PRbZn in P6₃/mmc, #194 was studied in HSE06, where its cell parameter a equals 4.113 Å, its unit cell dimension c equals 10.89 Å, its density equals 3.785 g/cm³ and its mean nearest-neighbour distance equals 2.787 Å.

Mg₃SSeTe in Imm2, #44 was studied in HSE06, where its cell parameter a equals 4.277 Å, its b-axis lattice constant equals 4.280 Å, its unit cell dimension c equals 17.88 Å, its density equals 3.162 g/cm³, its mean nearest-neighbour distance equals 2.568 Å and its average distance from Mg to its 4 nearest neighbors equals 2.611 Å.

IrSnTe4 in C2/m was studied in r²SCAN, where its cell parameter a equals 13.38 Å, its b-axis lattice constant equals 4.096 Å, its unit cell dimension c equals 7.235 Å, its density equals 7.948 g/cm³, its mean nearest-neighbour distance equals 2.721 Å and its lattice angle β of the conventional cell equals 120.1 deg.

Zn2Mg2SeTe3 in R3m (+1% uniaxial strain along [11-20]) was studied in HSE06, where its cell parameter a equals 4.364 Å, its unit cell dimension c equals 42.87 Å, its density equals 4.487 g/cm³, its mean nearest-neighbour distance equals 2.632 Å, its minimum first-shell coordination distance d_min of Se equals 2.479 Å and its maximum first-shell bond length around selenium equals 2.633 Å.

LiLuS₂ in R3̄m, #166 was studied in PBEsol, where its cell parameter a equals 3.779 Å, its unit cell dimension c equals 18.17 Å, its density equals 5.455 g/cm³ and its mean nearest-neighbour distance equals 2.655 Å. Measurements on LiLuS2 (R-3m) find a = 3.813, c = 18.41 Å (α-NaFeO2 type, X-ray diffraction).

KO₂Rb in C2/c, #15 was studied in HSE06, where its cell parameter a equals 6.933 Å, its b-axis lattice constant equals 7.195 Å, its unit cell dimension c equals 6.688 Å, its density equals 3.124 g/cm³, its mean nearest-neighbour distance equals 2.108 Å and its lattice angle β of the conventional cell equals 93.82 deg.

Within r²SCAN, As₂Ga₃P in I4̄m2, #119 ((001)-plane biaxial strain: +2.4%) is found to have a cell parameter a of 4.052 Å, a unit cell dimension c of 16.41 Å, a density of 4.807 g/cm³, a mean nearest-neighbour distance of 2.436 Å, a minimum first-shell coordination distance d_min of Ga of 2.409 Å and a maximum first-shell bond length around gallium of 2.463 Å.

CaIr₂O₆ in P3̄1m, #162 was studied in PBEsol, where its cell parameter a equals 5.238 Å, its unit cell dimension c equals 4.800 Å, its density equals 7.577 g/cm³ and its mean nearest-neighbour distance equals 1.999 Å.

Within r²SCAN, BeHgS₂ in P4̄m2, #115 is found to have a cell parameter a of 3.711 Å, a unit cell dimension c of 5.680 Å, a density of 5.810 g/cm³, a mean nearest-neighbour distance of 2.254 Å and a shortest distance between mercury and a neighbouring atom of 2.544 Å.

Ag4Zn2InGa in Cmmm (-0.75% uniaxial strain along [001]) was studied in r²SCAN, where its cell parameter a equals 5.838 Å, its b-axis lattice constant equals 7.935 Å, its unit cell dimension c equals 5.873 Å, its density equals 9.117 g/cm³, its mean nearest-neighbour distance equals 2.858 Å and its minimum first-shell coordination distance d_min of Zn equals 2.849 Å.

Within r²SCAN, ZrNbSn in I4/mmm (+1% biaxial strain in the (110) plane) is found to have a cell parameter a of 4.058 Å, a unit cell dimension c of 15.73 Å, a density of 7.769 g/cm³, a mean nearest-neighbour distance of 2.890 Å, a minimum first-shell coordination distance d_min of Sn of 2.911 Å and a maximum first-shell bond length around tin of 2.989 Å.

Within r²SCAN, Sr3Ca3SnS8 in R-3m (+3% uniaxial strain along [11-20]) is found to have a cell parameter a of 8.192 Å, a unit cell dimension c of 20.33 Å, a density of 3.141 g/cm³, a mean nearest-neighbour distance of 2.765 Å, a minimum first-shell coordination distance d_min of S of 2.610 Å and a maximum first-shell bond length around sulfur of 3.009 Å.

CdMgO₂ in R3m, #160 was studied in r²SCAN, where its cell parameter a equals 3.370 Å, its unit cell dimension c equals 17.02 Å, its density equals 5.020 g/cm³, its mean nearest-neighbour distance equals 2.022 Å, its minimum first-shell coordination distance d_min of Mg equals 1.944 Å and its maximum first-shell bond length around magnesium equals 2.031 Å.

BaIn₂ in Imma, #74 ((001)-plane biaxial strain: -1.5%) was studied in r²SCAN, where its cell parameter a equals 5.198 Å, its b-axis lattice constant equals 8.481 Å, its unit cell dimension c equals 8.727 Å, its density equals 6.335 g/cm³, its mean nearest-neighbour distance equals 3.197 Å and its minimum first-shell coordination distance d_min of Ba equals 3.532 Å.

GeMg₄Mn₄Si₃ in I4mm, #107 (+1.5% [110] uniaxial strain) was studied in r²SCAN (remark: not the ground state; doubtful: the cells may be in different spin or electronic states, so their differences needn't come from the stated change), where its cell parameter a equals 5.563 Å, its unit cell dimension c equals 12.87 Å, its density equals 3.951 g/cm³, its mean nearest-neighbour distance equals 2.562 Å, its minimum first-shell coordination distance d_min of Mg equals 2.714 Å and its maximum first-shell bond length around magnesium equals 2.954 Å.

BMg₃N₃ in P4/mmm, #123 ((001)-plane biaxial strain: -0.8%) was studied in r²SCAN, where its cell parameter a equals 3.052 Å, its unit cell dimension c equals 7.870 Å, its density equals 2.848 g/cm³, its mean nearest-neighbour distance equals 1.749 Å, its minimum first-shell coordination distance d_min of Mg equals 2.022 Å and its maximum first-shell bond length around magnesium equals 2.233 Å. Experiment gives BMg3N3 (hexagonal, Mg3BN3(I), low-pressure phase, P63/mmc) a density of 2.39 g/cm³.

Within r²SCAN, Ba₂CaO₆W in C2/m, #12 (+1% [001] uniaxial strain) is found to have a cell parameter a of 10.30 Å, a b-axis lattice constant of 5.912 Å, a unit cell dimension c of 6.022 Å, a density of 6.628 g/cm³, a mean nearest-neighbour distance of 2.133 Å and a minimum first-shell coordination distance d_min of Ba of 2.778 Å.

Within HSE06, LiSr2AgO4 in P4/mmm (-1.5% uniaxial strain along [001]) is found to have a cell parameter a of 5.710 Å, a unit cell dimension c of 3.349 Å, a density of 5.385 g/cm³, a mean nearest-neighbour distance of 2.157 Å, a minimum first-shell coordination distance d_min of Li of 2.045 Å and a maximum first-shell bond length around lithium of 2.045 Å.

Within r²SCAN, Gd2S3-type O₃Sc₂ in Pnma, #62 is found to have a cell parameter a of 5.613 Å, a b-axis lattice constant of 3.049 Å, a unit cell dimension c of 12.07 Å, a density of 4.436 g/cm³, a mean nearest-neighbour distance of 2.093 Å and an average distance from Sc to its 7 nearest neighbors of 2.202 Å. In experiments on O3Sc2 (cubic, Ia-3), the density is 3.86 g/cm³ (293 K).

LiO in P-62m (at 6 GPa) was studied in r²SCAN, where its cell parameter a equals 5.182 Å, its unit cell dimension c equals 3.878 Å, its density equals 2.534 g/cm³, its mean nearest-neighbour distance equals 1.744 Å, its minimum first-shell coordination distance d_min of O equals 1.501 Å and its maximum first-shell bond length around oxygen equals 1.515 Å. In the lab, LiO (P63/mmc) at ambient pressure shows a density of 2.31 g/cm³.

Within r²SCAN, InLiPtTi in F4̄3m, #216 is found to have a cell parameter a of 6.330 Å, a density of 9.553 g/cm³ and a mean nearest-neighbour distance of 2.741 Å.

Within r²SCAN, As₂BaGa₂ in R3̄m, #166 is found to have a cell parameter a of 4.130 Å, a unit cell dimension c of 26.45 Å, a density of 5.440 g/cm³ and a mean nearest-neighbour distance of 2.656 Å. As measured, As2BaGa2 (phase not stated) has a density of 5.53 g/cm³ (200 K, calculated from X-ray cell).

AlLiPdZr in F4̄3m, #216 was studied in r²SCAN, where its cell parameter a equals 6.337 Å, its density equals 6.043 g/cm³ and its mean nearest-neighbour distance equals 2.744 Å.

Within r²SCAN, NbP2 in C2/m (+1.2% uniaxial strain along [010]) is found to have a cell parameter a of 8.866 Å, a b-axis lattice constant of 3.335 Å, a unit cell dimension c of 7.541 Å, a density of 5.286 g/cm³, a mean nearest-neighbour distance of 2.465 Å and a minimum first-shell coordination distance d_min of P of 2.197 Å. In the lab, unstrained NbP2 (C2/m) shows a density of 5.392 g/cm³ (X-ray).